Computed values

| Crystal | Symmetry | Case | Functional | Remark | Result |
|---|---|---|---|---|---|
| GeTiO4 | Cc | -2% biaxial strain parallel to (100) | PBEsol | without LO-TO splitting | highest phonon wavenumber at q = 0 (without LO–TO splitting) 1004 cm^-1 |
| YHf2N3 | P-3m1 | +2% axial strain along [0001] at fixed cross-section | PBEsol | - | lowest optical-branch frequency at the BZ center (negative for an imaginary mode) 97.41 cm^-1 |